DFT results

At the DFT-r2SCAN level, the Al-terminated θ-CuAl₂(001) surface with one C adatom per supercell (surface unit cell of area 144 Å²) shows a mean Al-C bond length between added atoms and the substrate of 2.05 Å and a mean Cu-C bond length between added atoms and the substrate of 2.03 Å.

At the DFT-r2SCAN level, Al-terminated C2/m CuAl(001) with one adsorbed C atom per cell (cut with its top layer 0.22 Å above the next (Al) layer, termination variant 1, 146 Å² surface cell, cell with β = 125°) (remark: the bare face reconstructs in this cell) shows a mean Al-C bond length between added atoms and the substrate of 1.97 Å.